First-principles data

AuCuIn2Bi4 (space group P3m1); LDA (remark: doubtful: it includes the strain energy of another functional's geometry); heat of formation: 0.10 eV atom⁻¹
Bi2In2Te3S3 (space group Pm); rVV10; heat of formation: -0.36 eV atom⁻¹